{"formula": "gas-phase dissociative ionization e⁻ + CoCp(N2) → CoCp⁺ + N2 + 2 e⁻", "xc": "CCSD(T)//ωB97X-D3(BJ)", "remark": "not checked against measurements; some of this molecule's thresholds have a large triples correction", "thermochemical threshold E_th(0 K) [eV]": 7.95}
{"formula": "gas-phase ion-pair formation e⁻ + ScH(NMe2)2 → Sc(NMe2)2⁺ + H⁻ + e⁻", "xc": "B2GP-PLYP-D3(BJ)//ωB97X-D3(BJ)", "remark": "not checked against measurements", "thermochemical threshold E_th(0 K) [eV]": 7.92}
{"formula": "gas-phase dissociative electron attachment e⁻ + Y(NH2)(OiPr)2 → Y(NH2)(OiPr)⁻ + OiPr", "xc": "B2GP-PLYP-D3(BJ)//ωB97X-D3(BJ)", "remark": "not checked against measurements", "thermochemical threshold E_th(0 K) [eV]": 4.18}
{"formula": "gas-phase dissociative electron attachment e⁻ + SnMe2(NMe2) → SnMe2 + NMe2⁻", "xc": "CCSD(T)//ωB97X-D3(BJ)", "remark": "not checked against measurements", "thermochemical threshold E_th(0 K) [eV]": 1.11}
{"formula": "the gas-phase dissociative ionization e⁻ + CoCl2(OMe2) → CoCl(OMe2) + Cl⁺ + 2 e⁻", "xc": "CCSD(T)//ωB97X-D3(BJ)", "remark": "not checked against measurements", "thermochemical threshold E_th(0 K) [eV]": 16.72}
{"formula": "gas-phase dissociative ionization e⁻ + SbCl2(OtBu) → SbCl2⁺ + OtBu + 2 e⁻", "xc": "PBE0-D3(BJ)//ωB97X-D3(BJ)", "remark": "not checked against measurements", "thermochemical threshold E_th(0 K) [eV]": 11.30}
{"formula": "gas-phase dissociative ionization e⁻ + Co(acac)(CO) → Co(acac) + CO⁺ + 2 e⁻", "case": "acac: acetylacetonato", "xc": "B2GP-PLYP-D3(BJ)//ωB97X-D3(BJ)", "remark": "not checked against measurements; spin-contaminated; an electronic state is unsure", "thermochemical threshold E_th(0 K) [eV]": 16.69}
{"formula": "the gas-phase dissociative ionization e⁻ + WOCl4(py) → WOCl4 + pyridine⁺ + 2 e⁻", "case": "py: pyridine", "xc": "PBE0-D3(BJ)//ωB97X-D3(BJ)", "remark": "not checked against measurements", "thermochemical threshold E_th(0 K) [eV]": 9.95}